Simulation summary

Task: estimate the r²SCAN result for Li₂TiSiO₅ in Pnma.
Answer: enthalpy of formation -2.95 eV atom⁻¹